{"compound": "CdSc2PbO6", "space_group": "P-6m2", "method": "DFT-PBE", "formation energy [eV/atom]": -1.9}
{"compound": "GdGa3O6", "space_group": "R3", "method": "DFT-PBE", "volume per atom [Å3/atom]": 11}
{"compound": "SbTaCl8", "space_group": "Cmmm", "system": "at 0.5 GPa", "method": "PBE+D3(BJ)", "lattice constant a [Å]": 7.227, "cell parameter along the b axis [Å]": 9.737, "lattice parameter c [Å]": 7.459, "density ρ [g/cm³]": 3.710, "average nearest-neighbor distance [Å]": 2.387, "shortest Ta–X distance (X in the first shell) [Å]": 2.305}
{"compound": "beta-lutetium borate", "system": "+2% biaxial strain in the (0001) plane, other dimensions held", "method": "DFT (r2SCAN)", "electron band mass [m0]": 0.45}
{"compound": "TlHgCl3", "space_group": "Pm-3m", "method": "TPSS", "density of states within about 0.2 eV of the Fermi energy [states/eV per atom]": 0.058}
{"compound": "Pt3Pd5Ge8", "space_group": "Pm", "method": "MACE-MPA-0 (machine-learned potential)", "formation energy [eV/atom]": -0.5}
{"compound": "Ge2SbAsTe5", "space_group": "P3m1", "method": "GW (G0W0@PBE)", "remark": "doubtful: the step to a band edge, which was taken from another method's bands, may not hold here", "calculated band gap [eV]": 0.2}
{"compound": "PbSiCSn", "space_group": "R3m", "system": "at 4.5 GPa", "method": "DFT (LDA)", "density of states within about 0.2 eV of the Fermi energy [states/eV per atom]": 0.334}